{"compound": "Sc2Ru5B4", "space_group": "Pbam, no. 55", "method": "DFT-r2SCAN", "average Bader volume of Sc [Å^3]": 9.3, "average Bader volume of Ru [Å^3]": 15.3, "average Bader volume of B [Å^3]": 8.0}
{"compound": "C12H11Fe2NO8S2", "space_group": "P-1, no. 2", "method": "r2SCAN+rVV10", "average Bader volume of N [Å^3]": 10.2, "average Bader volume of H [Å^3]": 6.5, "average Bader volume of Fe [Å^3]": 9.5, "average Bader volume of C [Å^3]": 8.9, "average Bader volume of O [Å^3]": 18.9, "average Bader volume of S [Å^3]": 22.9}